Simulation summary

Within r2SCAN meta-GGA, Mg5Bi (Cmmm) is found to have a volume-normalized absorption cross section of a small nanosphere in water (400–700 nm) of 11 μm²/μm³ and a volume-normalized absorption cross section of a small nanosphere in water (700–1350 nm) of 2.7 μm²/μm³. Within r2SCAN meta-GGA, Y2AgZn3Al4 (P-4m2) is found to have a volume-normalized absorption cross section of a small nanosphere in water (400–700 nm) of 13 μm²/μm³ and a volume-normalized absorption cross section of a small nanosphere in water (700–1350 nm) of 5.7 μm²/μm³. Within r2SCAN meta-GGA, YCu2B2C (I4/mmm) is found to have a volume-normalized absorption cross section of a small nanosphere in water (400–700 nm) of 19 μm²/μm³ and a volume-normalized absorption cross section of a small nanosphere in water (700–1350 nm) of 10 μm²/μm³. Within r2SCAN meta-GGA, Li6AuCd5 (Immm) is found to have a volume-normalized absorption cross section of a small nanosphere in water (400–700 nm) of 11 μm²/μm³ and a volume-normalized absorption cross section of a small nanosphere in water (700–1350 nm) of 2.3 μm²/μm³. Ca4Pd2PtAg (R-3m) was studied in r2SCAN meta-GGA, where its volume-normalized absorption cross section of a small nanosphere in water (400–700 nm) equals 35 μm²/μm³ and its volume-normalized absorption cross section of a small nanosphere in water (700–1350 nm) equals 4.0 μm²/μm³. GdFeSi (P4/nmm) was studied in r2SCAN meta-GGA, where its volume-normalized absorption cross section of a small nanosphere in water (400–700 nm) equals 17 μm²/μm³ and its volume-normalized absorption cross section of a small nanosphere in water (700–1350 nm) equals 5.9 μm²/μm³. Within r2SCAN meta-GGA, GdPt2Si2 (P4/nmm) is found to have a volume-normalized absorption cross section of a small nanosphere in water (400–700 nm) of 21 μm²/μm³ and a volume-normalized absorption cross section of a small nanosphere in water (700–1350 nm) of 7.7 μm²/μm³. Within r2SCAN meta-GGA, V2MoB2 (P4/mbm) is found to have a volume-normalized absorption cross section of a small nanosphere in water (400–700 nm) of 9.5 μm²/μm³ and a volume-normalized absorption cross section of a small nanosphere in water (700–1350 nm) of 4.2 μm²/μm³. Within r2SCAN meta-GGA, Fe3Co (R-3m) is found to have a volume-normalized absorption cross section of a small nanosphere in water (400–700 nm) of 14 μm²/μm³ and a volume-normalized absorption cross section of a small nanosphere in water (700–1350 nm) of 5.8 μm²/μm³. CoGe4 (P3121) was studied in r2SCAN meta-GGA, where its volume-normalized absorption cross section of a small nanosphere in water (400–700 nm) equals 6.7 μm²/μm³ and its volume-normalized absorption cross section of a small nanosphere in water (700–1350 nm) equals 2.0 μm²/μm³. Within r2SCAN meta-GGA, HfSi (Cmcm) is found to have a volume-normalized absorption cross section of a small nanosphere in water (400–700 nm) of 14 μm²/μm³ and a volume-normalized absorption cross section of a small nanosphere in water (700–1350 nm) of 5.3 μm²/μm³. Ag6Au5Bi (Cmmm) was studied in r2SCAN meta-GGA, where its volume-normalized absorption cross section of a small nanosphere in water (400–700 nm) equals 24 μm²/μm³ and its volume-normalized absorption cross section of a small nanosphere in water (700–1350 nm) equals 2.1 μm²/μm³. BaRuIn4 (Pmma) was studied in r2SCAN meta-GGA, where its volume-normalized absorption cross section of a small nanosphere in water (400–700 nm) equals 16 μm²/μm³ and its volume-normalized absorption cross section of a small nanosphere in water (700–1350 nm) equals 5.3 μm²/μm³. W5RuIr6 (Immm) was studied in r2SCAN meta-GGA, where its volume-normalized absorption cross section of a small nanosphere in water (400–700 nm) equals 8.4 μm²/μm³ and its volume-normalized absorption cross section of a small nanosphere in water (700–1350 nm) equals 3.5 μm²/μm³. VW5Cr4 (P4/mmm) was studied in r2SCAN meta-GGA, where its volume-normalized absorption cross section of a small nanosphere in water (400–700 nm) equals 8.8 μm²/μm³ and its volume-normalized absorption cross section of a small nanosphere in water (700–1350 nm) equals 3.8 μm²/μm³. Within r2SCAN+rVV10, Sr3Y3ScTe8 (R-3m) is found to have a volume-normalized absorption cross section of a small nanosphere in water (400–700 nm) of 6.2 μm²/μm³ and a volume-normalized absorption cross section of a small nanosphere in water (700–1350 nm) of 9.3 μm²/μm³.